Computed values

We ran r2SCAN on HSE06 geometries on an Y atom occupying a Hf lattice site neighboring a Mg atom occupying a Hf lattice site (Y_Hf–Mg_Hf) in HfZrO₄ (Pc) (polar orthorhombic phase, Hf and Zr in alternate (001) planes, charge 0, spin 1/2, about C1 symmetry, nucleus: Zr with 7 O at 2.05 to 2.27 Å, 2.09 Å from the atom with the most spin) (remark: a lower, rearranged state exists; the isotropic part is numerically unsure by about 3 MHz; the isotropic part lacks core polarization; in a test radical the isotropic part was over 25% off the all-electron value) and found that its isotropic ⁹¹Zr hyperfine coupling a is 12.2 MHz.
We ran PBEsol on HSE06 geometries on a Si atom occupying a Zr lattice site neighboring a Mg atom occupying a Zr lattice site (Si_Zr–Mg_Zr) in m-ZrO₂ (charge -1, spin 1/2, about C1 symmetry, nucleus: Zr with 7 O at 2.09 to 2.19 Å, 2.09 Å from the atom with the most spin) (remark: this charge is never the stable one; the isotropic part is numerically unsure by about 3 MHz; the isotropic part lacks core polarization) and found that its isotropic ⁹¹Zr hyperfine coupling a is 10.8 MHz.